DFT results

DFT-PBEsol run on Zn₂Si₂P₃Sb [C2], same cell size and shape as Zn₂Si₂As₃Sb finished: conduction-band effective mass = 0.13 m_0
DFT-PBEsol run on AgCuSc₂O₄ [P6̄m2] finished: C33 = 372.0 GPa, C44 = 15.43 GPa, Poisson's ratio νH in the Hill approximation = 0.363
DFT-PBEsol run on ordered Al₀.₇₅Ga₀.₂₅N [P3m1] (remark: without LO-TO splitting) finished: highest-frequency Γ mode without LO–TO splitting = 806 1/cm
BLYP run on ZnMg₅Se₃Te₃ [P3m1], (112̄0) plane strained biaxially by +0.75% finished: mh* (harmonic average over directions) = 0.375 m_0, E_strained − E_unstrained = 0.767 meV per atom, average of the two in-plane principal stresses (tension taken as positive) = 0.514 GPa
DFT-HSE06 run on AlCd₂AgSe₄ [P1], 50% unlike-species pairs, P1 ordering finished: enthalpy of formation = -0.71 eV per atom
DFT-PBEsol run on Al₄PtRu₃ [R3̄m], (0001) plane strained biaxially by +0.75% finished: E_strained − E_unstrained = 1.906 meV per atom, average of the two in-plane principal stresses (tension taken as positive) = 3.181 GPa
DFT (LDA) run on SiTe (silicon monotelluride) [Cm] finished: volume per atom = 29.2 Å³ per atom
BEEF-vdW run on HfIn₂Br₂I₄ [C2/m], (100) plane strained biaxially by -1.5% finished: calculated smallest valence-to-conduction band gap at the same k-point = 2.134 eV